Q: What does HSE06 ΔSCF on r2SCAN+rVV10 geometries give for a C atom (in a molecule with no bond to the surface; bonded to 3 H and C) of intact adsorbed HNEtMe on amorphous SiO2 with 4.1 OH per nm² (coverage 0.69 per nm²) (remark: its lab check passed, but had no case like this; one small patch, and a learned potential made the glass; the surface is metastable, as it has a lower form; at best metastable, as a reacted form is lower)?
A: The EB(C 1s) (adsorbate-free surface E_vac = 0, calibrated to one experimental line) is 290.14 eV.

Task: estimate the PBEsol ΔSCF on r2SCAN+rVV10 geometries result for a C atom (bonded to H, N and C; one of 2 alike) of intact adsorbed pyridine on bare a-Al₂O₃ surface (coverage 0.90 per nm²) (remark: one small patch, and a learned potential made the glass; a bond of the surface opens).
Answer: EB(C 1s) (adsorbate-free surface E_vac = 0, calibrated to one experimental line) 292.68 eV

Task: estimate the HSE06 ΔSCF on r2SCAN+rVV10 geometries result for a C atom (in C12H30N4W; bonded to 3 H and N; C-N 1.47 Å; one of 3 alike) of reacted W(NtBu)2(NMe2)2 (turned into C12H31N4OW (with OH from the slab, on Hf and O)) on (1̄11)-oriented monoclinic HfO₂ after surface hydroxylation (2.3 × 10¹⁴ terminal and 2.3 × 10¹⁴ bridging OH groups/cm²) (coverage 0.57 per nm²) (remark: its lab check passed, but had no case like this; other products may be lower).
Answer: EB(C 1s) (adsorbate-free surface E_vac = 0, calibrated to one experimental line) 290.20 eV

Q: What does PBEsol ΔSCF on r2SCAN+rVV10 geometries give for a C atom (in C2H5Zn; bonded to 3 H and C) of reacted ZnEt2 (split into C2H5Zn (on Ru) and C2H5 (on Ru)) on (0001) face of ruthenium with 25% of its hcp hollows filled by oxygen in a 2×2 superstructure (coverage 0.57 per nm²) (remark: its lab check passed, but had no case like this; other products may be lower)?
A: The EB(C 1s) (EF = 0, calibrated to one experimental line) is 284.00 eV.